Computed values

## tetragonal Ti$_3$Ge$_2$(100) surface in P4/mbm, 13.5 Å film
WC results
DOS within ~0.2 eV of E$_F$: 1.065 states/eV per atom

## Ba2SrS3, (100) film, about 11 Å thick ({110} on the underlying cubic axes), with Pb for the outermost Ba
DFT (r2SCAN) results
E$_{vac}$ − E$_{CBM}$: 3.46 eV

## triclinic AlIn$_5$PSb$_5$ in P1, In-site Ga (site 2 of 5), 1 in 20
HSE12 results
theoretical largest gap near E$_F$: 0.645 eV
theoretical energy separation between the highest filled and lowest empty states: 0.645 eV

## trigonal V$_3$TiC$_2$P$_2$ in P3m1, neutral missing P atom (next to 3 Ti and 3 V), 32-atom cell, from the pure elements
DFT (r2SCAN) results
energy of formation: 2.48 eV

## orthorhombic BiAg$_3$Te$_4$(010) surface in Pmn2$_1$, 15.5 Å film
hybrid DFT (HSE06) results
remark: doubtful: it includes the strain energy of another functional's geometry
surface formation energy: 0.17 J/m2

## triclinic Ir$_8$BaP$_4$ in P-1, P-site S, 1 in 8
hybrid DFT (HSE06) results
DOS within ~0.4 eV of E$_F$: 0.278 states/eV per atom

## cubic AlSr$_3$O in Pm-3m, neutral H in an interstitial position, 40-atom cell
DFT (r2SCAN) results
maximum atomic displacement in the host lattice: 0.087 Å

## Sr2PtNiO6 in R-3
PET-OMAD-S (machine-learned potential) results
remark: without LO-TO splitting
maximum zone-center phonon frequency (no LO-TO splitting): 584 cm^-1

## L10 CuAu, Au-site vanadium, 1 in 16
hybrid DFT (HSE06) results
DOS within ~0.4 eV of E$_F$: 0.230 states/eV per atom
spin polarisation in the vicinity of the Fermi level: -4.79 %
total magnetic moment per cell: 3.188 μ_B
largest on-site spin moment: 2.581 μ_B

## tetragonal Ru$_2$PuSi$_2$ in I4/mmm
DFT (PBEsol) results
DOS within ~0.4 eV of E$_F$: 1.752 states/eV per atom
spin polarisation in the vicinity of the Fermi level: 69.25 %
largest on-site spin moment: 4.838 μ_B

## trigonal NaCsPH in P3m1
rMS-RPBEl results
remark: doubtful: it includes the strain energy of another functional's geometry
ΔE$_f$: -0.32 eV per atom

## tetragonal Cu$_4$SrAs$_2$ in P4$_2$/mnm, Cu-site Ag, 1 in 16
PET-OMat-S (machine-learned potential) results
ΔE$_{sub}$: 0.10 eV

## tetragonal PtTi$_{10}$Sb$_5$ in I422, neutral Ti on the Sb site (next to 2 Pt and 8 Ti), 32-atom cell, from the pure elements
N12 results
remark: doubtful: it includes the strain energy of another functional's geometry
energy of formation: 1.71 eV

## orthorhombic Pt$_3$NbTi$_2$(001) surface in Imma, 5.9 Å film
DFT (r2SCAN) results
magnetic moment: 0.14 μ_B/atom

## monoclinic SnCuBa in C2/m
DFT (r2SCAN) results
ΔE$_f$: -0.47 eV per atom

## Ti2RhNiSb2 in R3m, (11-20) surface, 6.3 Å film
hybrid DFT (HSE06) results
remark: doubtful: it includes the strain energy of another functional's geometry
surface formation energy: 1.44 J/m2

## hexagonal IrSr$_3$N$_3$(0001) surface in P6$_3$/m, 10.5 Å film
DFT (PBEsol) results
DOS within ~0.2 eV of E$_F$: 0.820 states/eV per atom

## tetragonal Rh$_2$MnTi(110) surface in P4/mmm, 8.7 Å film
DFT (PBEsol) results
theoretical band gap: 0.00 eV

## monoclinic AuLaS$_2$ in Pc, S-site As (next to 2 Au), 1 in 16
vdW-DF results
theoretical energy separation between the highest filled and lowest empty states: 0.479 eV

## orthorhombic IrPTe(010) surface in Pmn2$_1$, 9.8 Å film
sX-LDA results
remark: doubtful: it includes the strain energy of another functional's geometry
surface formation energy: 1.46 J/m2

## rhombohedral NiCo$_2$Fe$_2$ in R3m
AM05 results
DOS within ~0.2 eV of E$_F$: 1.151 states/eV per atom
spin polarisation in the vicinity of the Fermi level: -62.21 %
largest on-site spin moment: 2.462 μ_B

## tetragonal Ni$_4$CoSc$_5$ in P4/mmm
DFT (PBEsol) results
cell volume per atom: 15.1 Å^3/atom

## tetragonal Al$_2$Cu$_2$PtIrTi$_2$ in P-4m2
DFT (r2SCAN) results
DOS within ~0.4 eV of E$_F$: 0.501 states/eV per atom

## tetragonal vanadium(III) oxyfluoride(001) surface in P4$_1$2$_1$2, 9.1 Å film
DFT (r2SCAN) results
surface formation energy: 1.49 J/m2

## trigonal AlAg$_7$Au$_3$ in P3, neutral Al on the Au site, 33-atom cell, from the pure elements
PET-OMAD-S (machine-learned potential) results
energy of formation: -0.44 eV

## tetragonal YMg$_5$ in P4/mmm
DFT (PBEsol) results
cell volume per atom: 23.7 Å^3/atom

## D019 SnTi$_3$ in P6$_3$/mmc
optB88-vdW results
DOS within ~0.4 eV of E$_F$: 1.280 states/eV per atom

## tetragonal AlNiS$_2$ in I-42d
HSEsol results
largest on-site spin moment: 0.921 μ_B

## tetragonal Co$_2$Cr$_2$VNb$_3$ in I4mm
DFT-LDA results
remark: doubtful: it includes the strain energy of another functional's geometry
ΔE$_f$: -0.01 eV per atom

## TaRh2Ni in I4/mmm, (100) surface, 7.7 Å film
mBEEF results
DOS within ~0.2 eV of E$_F$: 0.876 states/eV per atom

## tetragonal Ag$_2$Pd$_4$La in I4/mmm, neutral missing La atom, 28-atom cell
DFT (r2SCAN) results
mean radial displacement of the defect's first coordination shell (positive outward): -0.362 Å
maximum atomic displacement in the host lattice: 0.362 Å

## monoclinic Ni$_3$Pd$_3$Co$_2$ in Cm, Pd-site Ag (next to 2 Co, 5 Ni and 5 Pd), 1 in 9
PET-OMat-S (machine-learned potential) results
ΔE$_{sub}$: 0.49 eV